| Formula | Symmetry | Method | Result |
|---|---|---|---|
| hexagonal Laves phase Mg2Ca | - | DFT-PBEsol | line resistivity at 8 nm linewidth and 300 K (square cross-section) 22.6 μΩ cm |
| trigonal Ca2H2Br | P-3m1 | DFT (LDA) | magnetization M 0.0 μB/atom |
| tetragonal Cu3Fe | P4/mmm | DFT-r2SCAN | ρ 8.67 g/cc; formation energy with respect to competing phases 178 meV atom⁻¹; cohesive energy E_c 3.91 eV/atom; total density of states (TDOS) at E_F 0.60 per eV per atom |
| tetragonal Hf2ScLiN4 | I-4m2 | DFT-r2SCAN | ΔE_f -1.8 eV/atom |
| orthorhombic potassium nitrite | Imm2 | G0W0 from r2SCAN | minimum direct G0W0 band gap (r2SCAN starting point) 7.56 eV; lowest direct bandgap relative to the fundamental bandgap (one-shot GW from r2SCAN) 0.15 eV |
| tetragonal Bi2Ba4O | I4mm | r2SCAN+rVV10 | ΔE_f -1.7 eV/atom |
| orthorhombic Mg4SrP | Cmcm | r2SCAN, from the optical spectrum | free-carrier plasma energy 4.13 eV |
| Mn2O3 | R-3 | DFT-r2SCAN | magnetization M 0.0 μB/atom |